Computed values

When the coherent twin interface on the (111) plane in CSi (F4̄3m, no. 216) (rotation twin, n = 2×10²⁰ cm⁻³) is calculated with PBEsol on r²SCAN geometries (remark: not checked against measurements), the fault energy per unit area is -6.5 mJ/m².